Simulation summary

At the r²SCAN level, an O atom (bonded to 1 Ga and 3 Zn; 3.72 Å from the defect) at interstitial H (charge +1; as a hydroxyl; nearest metals Zn at 2.4 Å, In at 2.6 Å, In at 2.7 Å, In at 2.8 Å and In at 2.8 Å) in InGaZnO₄ quenched into the amorphous state at 3 K ps⁻¹ (remark: such values missed their lab check; a learned potential made the glass) shows a quadrupole coupling C_Q of ¹⁷O of 3.24 MHz and a field-gradient asymmetry η of 0.50.